Calculated properties

formula, symmetry, system, method, result
TaHfW4Mo2, "P-4m2, #115", -, r²SCAN+D3(BJ), density of states within about 0.2 eV of the Fermi level 0.545 states/eV per atom
MgSrCu2, P63/mmc, -, MS-B86bl, density of states within about 0.2 eV of the Fermi level 0.460 states/eV per atom
elemental manganese, "R-3m, #166", -, WC, density of states within about 0.2 eV of the Fermi level 1.395 states/eV per atom; mean Fermi velocity 2.927 10⁵ m/s
Ge3C, R3m, -2.25% uniaxial strain along [11-20], GFN1-xTB (tight binding), "density of states within about 0.2 eV of the Fermi level 0.141 states/eV per atom; energy relative to the unstrained cell 1.270 meV/atom; uniaxial stress, positive in tension -0.773 GPa"